Calculated properties

HSE06 on r²SCAN+rVV10 geometries predicts that a bilayer of SnSSe (S-Sn-Se from the bottom) in AbC BcA stacking (sites lettered from the bottom, anions in capitals) (remark: not checked against measurements) has a valence band edge relative to the vacuum level above the top surface (at 0.04 of the distance from Γ to M) of -6.304 eV, a share of the VBM partial charge density in layer 1 from the bottom of 100 %, a share of the VBM partial charge density in layer 2 from the bottom of 0.00 %, a vacuum-aligned CBM at M (top-side vacuum reference) of -4.978 eV, a projected weight of the lowest-energy conduction band state on layer 1 from the bottom of 19 % and a projected weight of the lowest-energy conduction band state on layer 2 from the bottom of 81 %.

LDA predicts that a bilayer of BiTeCl (Te-Bi-Cl from the bottom) on BiTeCl (Cl-Bi-Te from the bottom) in AcB CbA stacking (stacking order: bottom → top, anions: uppercase) (remark: not checked against measurements) has a valence band edge referenced to the upper vacuum level of -6.436 eV and a conduction band minimum relative to the top vacuum level of -5.177 eV.